Simulation summary

amorphous SiO2 with 4.1×10¹⁴ OH/cm², reaction O-[C4H12NSi]* + Hf(OtBu)4 → O-Hf(OtBu)3* + [C4H12NSi]OtBu (Hf(OtBu)4 = tetrakis(tert-butoxo)hafnium) at a full inhibitor layer of bis(dimethylamino)dimethylsilane (bound by SiMe2(NMe2)2 + H* → SiC4H12N* + C2H7N; 2.1 per nm²), less one molecule per cell,, 1.45 nm² cell, gas at 10 Pa / transition-state theory on HSE06-D3(BJ)//r2SCAN+rVV10 (remark: not checked against measurements; crowded by its periodic images; from a constrained structure, not a true saddle; one patch of a glass that a learned potential made; the reference layer relaxed to a lower form; the slab has a lower form; with estimated vibrations) / log10(k/s⁻¹) from the adsorbed state at 250 °C: -8.6